With TASK, we obtain for O-site N near the a-HfO2/a-InGa3Zn2O8 interface (site in the amorphous InGa3Zn2O8 film, 0.1 Å off interface 1, bonds to 2 hafnium and 1 indium) (remark: one site in one model; a metastable level in HSE06; the glass itself may hold the carrier; includes a wider rearrangement of the stack; not converged with the cell's size; its depth differs with its charge; the same calculation in HSE06 missed its lab check) an E(+1/0) − EV, with EV of amorphous InGa3Zn2O8 of 2.61 eV.
Calculations on O-site C near the a-Al2O3/a-InGa3Zn2O8 interface (within non-crystalline InGa3Zn2O8, 1.0 Å from interface no. 1) with HSE06 (remark: one site in one model; one charge is only metastable; the glass itself may hold the carrier; includes a wider rearrangement of the stack; this method missed its lab check) yield an E(+2/+1) − EV, with EV of amorphous InGa3Zn2O8 of 2.89 eV, an E(+1/0) − EV, with EV of amorphous InGa3Zn2O8 of 2.88 eV, an E(0/-1) − EV, with EV of amorphous InGa3Zn2O8 of 3.60 eV and an E(0/-2) − EV, with EV of amorphous InGa3Zn2O8 of 3.24 eV.